Calculated properties

r²SCAN run on ScInN2 [R-3m], (11-20) surface plane, film thickness 4.9 Å (remark: doubtful: it includes the strain energy of another functional's geometry) finished: specific surface energy = 2.54 J/m²
GGA-PBEsol run on VCoSi [Pnma] finished: density of electronic states g(E) within roughly 0.4 eV on either side of the Fermi level = 0.788 states/eV per atom
GGA-PBE run on Ga4Al3PAs6 [R3m] finished: calculated width of the largest electronic gap close to E_F = 0.812 eV, calculated electronic gap between occupied and empty levels = 0.812 eV
LDA run on SnSi2Ge3 [Cm], neutral Si vacancy (site 1 of 3), supercell size: 36 atoms, reference: pure elements (remark: doubtful: it includes the strain energy of another functional's geometry) finished: E_f = 2.02 eV
PBE+D3(BJ) run on HfZrSSe3 [Pm], nanosheet, thickness 1 layer finished: electron affinity (EA) = 5.11 eV
GGA-PBE run on CuO [P42/mmc], (101) surface, 7.7 Å film finished: E_vac − E_F = 5.39 eV [experiment: CuO (tenorite, C2/c): work function 5.3 eV]
GGA-PBE run on Ta6C5Si [C2/m], (100) surface plane, film thickness 14.6 Å finished: specific surface energy = 3.18 J/m²
AM05 run on KFe2As2 [I4/mmm], (101) surface plane, film thickness 7.1 Å finished: net magnetic moment μ = 0.63 μ_B/atom
GGA-PBE run on half-Heusler MgCuSn, neutral Sn vacancy, 24-site supercell finished: density of electronic states g(E) within roughly 0.4 eV on either side of the Fermi level = 0.370 states/eV per atom
WC run on CsBC7 [Amm2], neutral O interstitial, 36-atom cell, from the pure elements (remark: doubtful: it includes the strain energy of another functional's geometry) finished: E_f = 0.33 eV
GGA-PBE run on In2Ga3As5 [Imm2], (100) surface, 6.3 Å film finished: electron affinity (EA) = 4.52 eV
WC run on GaAl5P2Sb4 [Cm], neutral Ga self-interstitial, 36-site supercell finished: calculated width of the largest electronic gap close to E_F = 0.519 eV, calculated electronic gap between occupied and empty levels = 0.000 eV
GGA-PBE run on In2GaN3 [P3m1], substitutional Cd impurity at the In site (site 1 of 4), 25% Cd-doped (remark: doubtful) finished: net spin magnetic moment per cell = 0.164 Bohr magnetons, max. atomic spin moment m_s = 0.108 Bohr magnetons
PBE+D3(BJ) run on WMoS4 [P-3m1], neutral W-on-Mo antisite defect, 48-site supercell finished: mean outward displacement of first-shell atoms from the defect site = 0.002 Å, maximum displacement of a host atom from its unrelaxed position = 0.005 Å
PET-MAD-S 1.6 (machine-learned potential) run on NbWS4 [Pmmn], sheet, 1 layer (remark: doubtful: it includes the strain energy of another functional's geometry) finished: ΔH_f = -1.08 eV per atom
r2SCAN+rVV10 run on MoSTe [P63mc] finished: calculated direct band gap = 1.476 eV